| formula | space group | case | method | remark | Fermi contact term for ⁶⁹Ga [MHz] | ⁶⁹Ga anisotropic hyperfine parameter b (A∥ = a + 2b) [MHz] |
|---|---|---|---|---|---|---|
| wurtzite GaN | - | B–Be defect pair (B_Ga–Be_i), charge +1, spin 1/2, about Cs symmetry, nucleus: Ga with 4 N at 1.93 to 2.04 Å, 3.25 Å from the atom with the most spin, mean of 2 alike | DD-PBE0 on HSE06 geometries | this charge is never the stable one; the isotropic part lacks core polarization | 38.3 | 1.90 |
| beta-Ga2O3 | C2/m | Re dopant on a Ga site (ReGa), charge +3, spin 1/2, on the Ga site with 6 O at a mean 2.00 Å, about Cs symmetry, nucleus: Ga with 4 O at 1.81 to 1.92 Å, 3.42 Å from the atom with the most spin, mean of 2 alike | DD-PBE0 on HSE06 geometries | the isotropic part lacks core polarization | 49.8 | 4.17 |
| zinc-blende AsGa | F-43m | Ir dopant on a Ga site (IrGa), charge +1, spin 1/2, about C3v symmetry, nucleus: Ga with 4 As at 2.44 to 2.48 Å, 4.08 Å from the atom with the most spin, mean of 3 alike | PBEsol on HSE06 geometries | sensitive to the k-mesh; rough, as it's sensitive to the k-mesh; the isotropic part lacks core polarization | 159 | 7.70 |